Computed values

Crystal & Symmetry & Case & Functional & Surface energy γ [J m⁻²] \\
\hline
ZnPo & F-43m & (110) surface, 20.0 Å film & DFT (r2SCAN) & 0.24 \\
orthorhombic Cu1 Ga1 Zr1(010) slab & #62 & 6.2 Å film & r²SCAN+rVV10 & 2.18 \\